the gas-phase reaction Si(nPr)(OMe)3 + H2O → Si(OH)(OMe)3 + C3H8 was studied in PBE0-D3(BJ) (remark: not checked against measurements; the barrier from the reactants' complex may be much higher), where its enthalpy of activation at 298 K (one step, relative to separated reactants) equals 155.1 kJ mol⁻¹ and its entropy of the transition state relative to the separated reactants at 298 K and 1 bar, single step equals -185 J/(mol K).